First-principles data

H3O⁺-assisted Si–O bond cleavage by H3PO4 in the low-k organosilicate cluster model Si(CH3)(OH)2-OSi(OH)3 in aqueous solution, 3 extra explicit H2O, [preassociated etchant] = 1 M, associative mechanism
functional: ωB97M-V/SMD//B3LYP-D4
remark: this method missed its lab check
relative Gibbs energy of the pre-reactive complex (25 °C, separated reactants as zero): 16.7 kJ/mol
relative Gibbs energy of TS1 (Si-O bond forming and H transfer, 25 °C, separated reactants taken as zero): 57.2 kJ/mol
G_rel of the 1st intermediate (adduct, T = 25 °C, referenced to separated reactants): 47.2 kJ/mol
ΔG‡(TS2, H transfer) measured from the separated reactants at 25 °C: 72.2 kJ/mol
G(INT2, adduct) − G(separated reactants) at 25 °C: 71.1 kJ/mol
TS3 free energy vs. free reactants (Si-O bond rupture, 25 °C): 78.6 kJ/mol